First-principles data

MgGa$_4$GeP$_6$ (space group C222) / r²SCAN / calculated bandgap 1.5 eV
LaDy$_5$Al$_6$O$_{18}$ (space group Pmc2$_1$) / HSE (remark: 4f levels left out) / calculated bandgap 6.7 eV
orthorhombic PbSm₂ZrO₇ (space group Ama2, orthorhombic) / HSE (remark: 4f levels left out) / calculated bandgap 3.5 eV
Ti$_2$NCl$_2$ (space group P-3m1) / r²SCAN / calculated bandgap 0.0 eV
Sr$_4$La$_2$Co$_2$TiO$_{11}$ (space group Immm) / r²SCAN / calculated bandgap 0.8 eV
trigonal Mg$_3$As$_2$ / HSE06 with spin-orbit coupling / calculated bandgap 1.5 eV [measured: Mg3As2 (cubic, Ia-3): band gap 2.6 eV]
V9Ru3Au4 (space group P4mm) / r²SCAN / calculated bandgap 0.0 eV
ZnBe(CN$_2$)$_2$ (space group I-42d) / r²SCAN / calculated bandgap 3.7 eV
Mg2Sn3Se6S2 (space group P213) / HSE / calculated bandgap 1.5 eV
NiAl$_6$TiO$_{12}$ (space group R-3) / r²SCANh / calculated bandgap 3.8 eV
CuAl2SbTe2 (space group I-4m2) / HSE / calculated bandgap 1.5 eV
InBrF$_2$ (space group Cc) / G0W0 with spin-orbit coupling / calculated bandgap 4.2 eV
YW$_2$MoO$_8$ (space group P2/c) / r²SCAN+U / calculated bandgap 1.7 eV
PbBi2O4 (space group Pcc2) / HSE / calculated bandgap 2.5 eV
HoPaO$_4$ (space group P4$_2$/mmc) / r²SCAN (remark: 4f levels left out) / calculated bandgap 3.0 eV
Hg3Zn2Be5Te10 (space group I-42d) / G0W0 with spin-orbit coupling / calculated bandgap 2.1 eV